DFT results

According to GGA-PBEsol, a neutral Mo vacancy (next to 1 Ge and 9 Si) in Mo3GeSi5 in Fmm2 (27-atom cell, from the pure elements) has an E_f of 3.86 eV.

At the DFT-LDA level, a neutral Li vacancy (6-fold site) in Li3N in P6/mmm (32-atom cell, N-rich) (remark: doubtful: it includes the strain energy of another functional's geometry) shows an E_f of 0.81 eV.

At the GGA-PBE level, a neutral Co-on-Ni antisite in Co2NiSi6 in Immm (36-atom cell, from the pure elements) shows an E_f of -0.09 eV.

At the GGA-PBE level, the neutral N vacancy (next to 4 W) in WTaN2 in P3m1 (+0.8% biaxial (0001) strain, 32-atom supercell, elemental reference states) shows an E_f of 0.45 eV.

At the rev-vdW-DF2 level, a neutral Se-on-Ge antisite in rhombohedral germanium(II) selenide (Ge-rich limit, 32-atom supercell) shows an E_f of 1.89 eV.

According to vdW-DF2, a neutral Zn vacancy (site 4 of 5) in Zn5S3Se2 in Cm (30-atom cell, from the pure elements) (remark: doubtful: it includes the strain energy of another functional's geometry) has an E_f of 3.31 eV.

At the GGA-PBEsol level, a neutral Cd interstitial in CdZnO2 in P3m1 (36-atom cell, from the pure elements) shows an E_f of 1.79 eV.

At the DFT-LDA level, a neutral Ga vacancy in Ga2Al2SbPAs2 in Fmm2 (32-atom cell, from the pure elements) (remark: doubtful: it includes the strain energy of another functional's geometry) shows an E_f of 3.41 eV.

At the PET-OMAD-S (machine-learned potential) level, the neutral C vacancy (site 3 of 4) in ordered Hf0.875Zr0.125C in P4/mmm (32 atoms per supercell, pure elements as reference) shows an E_f of 1.57 eV.

At the r2SCAN meta-GGA level, the neutral F interstitial in ordered Sn0.375Ge0.625 in R3m (Ge-rich limit, 32-atom supercell) (remark: doubtful: it includes the strain energy of another functional's geometry) shows an E_f of -2.20 eV.

At the PET-OMAD-S (machine-learned potential) level, a neutral Ir-on-Nb antisite in Nb3Ir in Pm-3n (32-atom cell, Nb-rich) shows an E_f of 1.51 eV.

At the DFT-LDA level, a neutral C vacancy in rhombohedral graphite (C) in R-3m (32-atom cell, from the pure elements) (remark: doubtful: it includes the strain energy of another functional's geometry) shows an E_f of 8.30 eV. Experiment gives C (graphite, P63/mmc) a vacancy formation energy of 7 eV (experimental estimate).

At the PET-OMat-S (machine-learned potential) level, a neutral Sb-on-Al antisite (next to 4 Sb) in Al2Ga3As2Sb3 in Cm (30 atoms per supercell, pure elements as reference) shows an E_f of 1.68 eV.

According to WC, the neutral Ni vacancy in B20 nickel monosilicide (Ni-rich limit, 32-atom supercell) (remark: doubtful: it includes the strain energy of another functional's geometry) has an E_f of 1.21 eV.

At the GGA-PBEsol level, the neutral Ag vacancy in YAg in Pm-3m (Y-rich limit, 32-atom supercell) shows an E_f of 0.77 eV.

At the SevenNet-l3i5 (machine-learned potential) level, the neutral Si vacancy in Ge2SiN4 in Cc (28 atoms per supercell, pure elements as reference) shows an E_f of 10.25 eV.